DFT results

At the r²SCAN level, Fe3MnSi2 (P-3m1, trigonal) shows a density of 7.26 g/cm³, an energy above competing phases of 64 meV/atom, a cohesive energy of 4.65 eV/atom and a states at Fermi level of 0.43 per eV per atom.